Relaxed structures from a DFT study of a Ge dangling bond (backed by two Si and one Ge) near the interface of SiO2 on relaxed Si0.5Ge0.5(001)

They can include metastable forms and reference structures, such as a clean host or a free molecule. Learned potentials proposed many of the starting structures, and made any amorphous part.

A reaction's end (Ge47H4O72Si89), relaxed in HSE06:
212
Lattice="11.1006 0 0 0 11.1006 0 0.0499 0.6202 30.3851" pbc="T T T"
O 10.429 5.557 0.152
O 10.949 0.361 0.352
O 5.373 9.185 0.427
Ge 6.646 1.157 0.533
Ge 1.685 7.321 0.505
O 3.542 10.96 0.464
Si 4.701 4.794 0.729
Si 0.961 1.473 0.796
Si 6.619 6.303 0.768
Si 9.931 10.271 0.829
Si 9.521 4.457 0.925
Si 5.854 8.307 1.727
Si 2.711 0.331 1.827
Ge 5.634 2.931 1.927
Si 2.856 5.744 1.902
Ge 0.111 8.567 1.948
Si 8.234 0.161 2.06
Ge 10.984 3.042 2.113
Si 8.197 5.652 2.346
Ge 4.236 7.191 3.243
Ge 4.126 1.597 3.3
Si 1.462 4.384 3.322
Si 6.982 9.742 3.314
Si 1.538 9.907 3.31
Ge 9.734 7.182 3.368
Ge 9.6 1.577 3.464
Si 6.936 4.166 3.562
Ge 5.533 11.183 4.648
Ge 0.04 0.13 4.702
Si 2.79 2.998 4.72
Ge 0.037 5.719 4.729
Ge 5.513 5.682 4.744
Si 2.862 8.543 4.707
Si 8.372 8.53 4.78
Si 8.33 2.922 4.934
Ge 1.435 1.567 6.102
Si 4.116 4.341 6.149
Ge 1.467 7.132 6.1
Ge 6.996 7.079 6.114
Si 4.164 9.887 6.126
Si 9.731 9.892 6.139
Ge 6.934 1.459 6.16
Si 9.737 4.352 6.164
Ge 0.044 2.974 7.522
Ge 5.55 2.956 7.509
Si 2.77 5.7 7.52
Si 8.35 5.689 7.525
Ge 0.043 8.528 7.517
Ge 5.587 8.526 7.495
Si 2.794 11.245 7.498
Si 8.351 11.211 7.532
Ge 9.713 1.549 8.895
Ge 4.138 1.553 8.911
Si 1.433 4.337 8.915
Si 6.991 4.313 8.896
Ge 4.156 7.111 8.88
Ge 9.704 7.109 8.904
Si 1.451 9.89 8.91
Si 6.99 9.87 8.908
Si 2.796 2.983 10.288
Si 8.362 2.961 10.276
Ge 5.564 5.687 10.266
Ge 11.103 5.672 10.292
Si 2.808 8.514 10.285
Si 8.327 8.517 10.282
Ge 0.037 11.248 10.303
Ge 5.586 11.249 10.291
Si 9.688 9.874 11.641
Ge 1.454 1.591 11.702
Ge 7.011 1.578 11.691
Si 4.153 4.339 11.666
Si 9.698 4.306 11.685
Ge 1.441 7.074 11.665
Ge 6.965 7.104 11.674
Si 4.175 9.877 11.661
Si 8.317 5.667 13.03
Ge 11.074 8.48 12.99
Si 2.851 11.258 13.032
Ge 0.033 3.004 13.114
Ge 5.605 3.047 13.056
Si 2.777 5.643 13.079
Ge 5.54 8.506 13.084
Si 8.373 11.238 13.055
Si 1.396 9.881 14.267
Ge 4.261 1.579 14.423
Ge 9.709 7.004 14.41
Si 7.031 9.845 14.412
Ge 9.704 1.574 14.471
Si 6.944 4.444 14.509
Ge 4.072 7.088 14.469
Si 1.456 4.322 14.563
Si 2.618 8.52 15.728
Si 8.323 3.031 15.803
Si 8.386 8.464 15.765
Ge 0.087 11.216 15.762
Ge 5.718 11.243 15.809
Si 2.826 2.866 15.886
Ge 0.052 5.742 15.96
Ge 5.519 5.834 15.956
Si 10.191 9.413 16.946
Ge 3.748 10.256 16.857
Si 2.013 0.85 16.964
Si 0.826 7.758 17.093
Si 7.132 1.566 17.158
Si 4.22 4.256 17.235
Ge 9.827 4.151 17.321
Si 6.96 7.311 17.262
H 10.818 3.077 17.795
O 8.351 0.932 18.087
O 7.655 6.194 18.205
O 6.38 8.445 18.31
H 3.938 9.872 18.318
Si 5.483 2.631 18.404
O 3.277 5.068 18.351
O 9.793 9.856 18.486
O 1.822 0.752 18.623
O 1.036 7.653 18.741
O 4.317 1.546 18.802
Si 8.801 5.446 19.057
Si 8.904 11 19.199
Si 2.885 1.549 19.549
O 0.877 5.186 19.51
O 2.232 3.005 19.619
Si 2.361 4.583 19.599
O 9.829 6.583 19.608
O 6.137 3.11 19.806
Si 0.326 6.675 19.818
Si 6.545 9.083 19.789
O 7.586 10.311 19.842
O 9.833 0.661 20.304
O 8.09 4.755 20.345
O 5.099 9.611 20.321
Si 6.657 4.202 20.856
O 5.545 5.371 20.928
O 7.051 7.964 20.861
O 3.155 1.027 21.038
O 2.965 5.011 21.022
O 3.887 7.422 21.101
O 0.665 7.113 21.329
Si 4.172 5.904 21.571
Si 4.311 8.91 21.558
Si 10.408 11.401 21.782
O 3.016 9.738 22.022
O 9.931 9.883 22.014
O 0.909 11.423 22.031
Si 2.505 11.265 22.226
O 6.824 3.459 22.267
Si 6.822 7.964 22.466
O 5.411 8.728 22.755
O 9.741 1.27 22.875
Si 0.515 6.877 22.915
O 6.819 6.461 23.035
O 4.158 5.79 23.181
O 7.991 8.702 23.245
O 10.99 5.436 23.277
Si 9.529 9.096 23.351
O 10.578 7.917 23.549
O 3.045 0.651 23.669
O 1.929 7.05 23.66
Si 6.502 3.045 23.789
O 5.115 2.244 23.912
Si 9.23 1.96 24.236
O 9.762 3.455 24.231
O 7.622 2 24.284
Si 3.181 6.323 24.358
Si 10.072 4.982 24.527
Si 7.119 5.913 24.531
Si 4.004 1.411 24.732
O 6.504 4.417 24.666
O 8.717 5.841 24.684
O 9.578 9.992 24.654
O 2.742 5.061 25.245
O 3.931 7.396 25.296
O 3.101 2.485 25.517
O 9.756 1.242 25.585
O 6.501 6.966 25.601
O 4.668 11.522 25.843
O 10.864 5.125 25.917
Si 10.126 10.806 25.89
O 0.63 10.631 26.026
Si 3.149 3.898 26.274
Si 5.168 7.571 26.322
O 5.235 9.128 26.762
O 4.581 4.175 26.962
Si 4.481 10.524 27.118
O 9.45 10.225 27.241
O 2.89 10.293 27.311
Si 1.418 10.904 27.416
O 2.124 3.857 27.492
Si 10.595 5.04 27.498
O 1.345 1.381 27.684
O 4.948 6.688 27.659
O 9.094 5.548 27.843
O 10.784 3.513 28.047
Si 5.141 5.146 28.12
O 0.561 6.033 28.215
Si 1.154 2.856 28.276
O 6.688 4.71 28.28
O 5.001 11.128 28.547
Si 10.146 9.688 28.596
O 0.605 10.161 28.6
O 10.203 8.094 28.757
Si 7.963 5.393 28.982
Si 0.158 7.04 29.417
O 4.4 4.994 29.549
H 7.421 2.295 29.682
O 7.435 6.787 29.663
O 1.555 2.829 29.831
O 9.325 10.311 29.832
O 8.575 4.44 30.159
Si 5.05 11.254 30.187
H 2.769 8.935 30.365

A reaction's end (Ge47H4O72Si89), relaxed in HSE06:
212
Lattice="11.1006 0 0 0 11.1006 0 0.0499 0.6202 30.3851" pbc="T T T"
O 10.449 5.557 0.157
O 10.955 0.354 0.368
O 5.34 9.156 0.416
Ge 1.677 7.357 0.5
O 3.605 11.014 0.452
H 6.324 2.457 0.7
Si 4.678 4.873 0.737
Si 0.968 1.471 0.787
Si 6.632 6.325 0.77
Si 9.537 4.457 0.924
Si 9.917 10.284 0.86
Si 5.859 8.324 1.723
Si 2.737 0.336 1.795
Si 2.834 5.791 1.908
Si 8.19 0.207 2.015
Ge 0.112 8.584 1.955
Ge 10.998 3.041 2.112
Ge 5.553 3.075 2.068
Si 8.22 5.669 2.34
Ge 4.248 7.21 3.247
Ge 4.132 1.557 3.312
Si 1.47 4.391 3.318
Si 7.003 9.764 3.294
Si 1.558 9.92 3.302
Ge 9.597 1.573 3.442
Ge 9.75 7.193 3.377
Si 6.986 4.223 3.617
Ge 0.049 0.143 4.69
Si 2.809 3.008 4.715
Ge 0.049 5.723 4.733
Si 2.873 8.557 4.71
Ge 5.563 11.174 4.658
Ge 5.517 5.716 4.768
Si 8.379 8.546 4.773
Si 8.361 2.919 4.944
Ge 1.445 1.575 6.096
Ge 1.479 7.141 6.1
Ge 7.015 7.104 6.127
Si 4.175 9.895 6.132
Si 9.745 9.901 6.133
Ge 6.947 1.468 6.165
Si 4.129 4.347 6.153
Si 9.755 4.358 6.173
Si 2.803 0.154 7.498
Ge 0.061 2.981 7.527
Ge 5.562 2.962 7.513
Si 2.78 5.707 7.521
Si 8.361 5.695 7.528
Ge 0.051 8.536 7.515
Ge 5.597 8.54 7.506
Si 8.366 11.217 7.533
Ge 4.146 1.559 8.913
Ge 9.726 1.555 8.896
Si 1.446 4.344 8.919
Si 7.002 4.32 8.899
Ge 4.167 7.117 8.883
Ge 9.714 7.116 8.905
Si 1.46 9.897 8.909
Si 7.003 9.881 8.914
Si 2.807 2.989 10.292
Si 8.372 2.965 10.277
Ge 5.573 5.691 10.269
Ge 11.111 5.678 10.293
Si 2.815 8.519 10.285
Si 8.337 8.521 10.285
Ge 0.046 11.252 10.305
Ge 5.595 11.256 10.294
Si 9.697 9.878 11.643
Ge 1.462 1.595 11.704
Ge 7.02 1.584 11.694
Si 4.162 4.344 11.669
Si 9.706 4.31 11.686
Ge 1.449 7.078 11.666
Ge 6.973 7.108 11.676
Si 4.183 9.881 11.661
Si 8.324 5.669 13.033
Ge 11.081 8.482 12.992
Si 2.858 11.261 13.033
Ge 0.038 3.007 13.116
Ge 5.612 3.05 13.059
Si 2.783 5.647 13.08
Ge 5.545 8.509 13.085
Si 8.38 11.24 13.056
Si 1.402 9.883 14.269
Ge 4.267 1.581 14.422
Ge 9.716 7.006 14.412
Si 7.037 9.847 14.412
Ge 9.71 1.577 14.472
Si 6.949 4.446 14.512
Ge 4.077 7.092 14.47
Si 1.461 4.325 14.564
Si 2.622 8.521 15.73
Si 8.327 3.031 15.806
Si 8.389 8.464 15.766
Ge 0.089 11.216 15.761
Ge 5.722 11.242 15.807
Si 2.829 2.865 15.885
Ge 0.056 5.743 15.963
Ge 5.52 5.833 15.955
Si 10.193 9.414 16.948
Ge 3.753 10.258 16.857
Si 2.015 0.85 16.961
Si 0.828 7.759 17.095
Si 7.132 1.564 17.158
Si 4.219 4.256 17.235
Ge 9.83 4.151 17.324
Si 6.96 7.309 17.26
H 10.82 3.077 17.798
O 8.345 0.93 18.093
O 7.653 6.189 18.202
O 3.268 5.065 18.348
O 6.378 8.44 18.307
H 3.942 9.876 18.319
Si 5.482 2.63 18.401
O 9.794 9.858 18.487
O 1.822 0.747 18.619
O 1.037 7.654 18.744
O 4.313 1.549 18.802
Si 8.8 5.446 19.058
Si 8.899 10.996 19.203
Si 2.88 1.547 19.548
O 0.87 5.187 19.51
O 2.22 3.001 19.614
Si 2.352 4.579 19.595
O 9.825 6.587 19.604
O 6.146 3.104 19.799
Si 0.321 6.677 19.819
Si 6.543 9.074 19.789
O 7.585 10.3 19.844
O 9.823 0.656 20.312
O 8.089 4.756 20.347
O 5.097 9.602 20.32
Si 6.655 4.198 20.852
O 5.538 5.362 20.916
O 7.045 7.95 20.858
O 3.15 1.022 21.035
O 2.958 5.003 21.019
O 3.881 7.413 21.096
O 0.653 7.115 21.331
Si 4.167 5.894 21.564
Si 4.307 8.9 21.556
Si 10.402 11.396 21.789
O 3.014 9.73 22.018
O 9.915 9.884 22.032
O 0.904 11.409 22.02
Si 2.499 11.257 22.22
O 6.816 3.453 22.262
Si 6.814 7.944 22.463
O 5.407 8.715 22.752
O 9.752 1.273 22.885
Si 0.503 6.873 22.917
O 6.803 6.441 23.031
O 4.155 5.775 23.173
O 7.989 8.669 23.244
O 10.962 5.436 23.267
Si 9.518 9.088 23.365
O 10.586 7.925 23.564
O 3.03 0.644 23.665
O 1.921 7.021 23.657
Si 6.492 3.03 23.781
O 5.108 2.224 23.9
Si 9.225 1.956 24.244
O 7.618 1.99 24.272
O 9.761 3.449 24.254
Si 3.175 6.296 24.352
Si 10.06 4.982 24.529
Si 7.102 5.894 24.529
Si 4.003 1.389 24.726
O 6.489 4.398 24.664
O 8.699 5.831 24.684
O 9.532 9.979 24.673
O 2.75 5.026 25.234
O 3.914 7.367 25.297
O 3.112 2.459 25.53
O 9.735 1.233 25.595
O 6.483 6.939 25.603
O 4.667 11.488 25.821
O 10.862 5.149 25.912
Si 10.094 10.795 25.902
O 0.597 10.612 26.023
Si 3.155 3.876 26.278
Si 5.15 7.544 26.323
O 5.217 9.101 26.748
O 4.578 4.155 26.984
Si 4.463 10.497 27.102
O 9.427 10.228 27.263
O 2.867 10.278 27.277
Si 1.4 10.896 27.402
O 2.115 3.85 27.484
Si 10.595 5.053 27.492
O 1.325 1.376 27.664
O 4.929 6.67 27.666
O 9.096 5.561 27.844
O 10.777 3.523 28.032
Si 5.141 5.132 28.134
O 0.562 6.045 28.212
Si 1.14 2.85 28.26
O 6.692 4.712 28.283
O 4.98 11.083 28.527
Si 10.135 9.695 28.614
O 0.595 10.165 28.601
O 10.193 8.1 28.773
Si 7.966 5.396 28.983
Si 0.159 7.049 29.417
O 4.42 4.98 29.578
O 7.438 6.791 29.664
O 1.542 2.822 29.815
O 9.32 10.316 29.855
O 8.583 4.45 30.162
Si 5.112 11.258 30.169
Ge 7.069 1.677 30.371
H 2.765 8.969 30.365
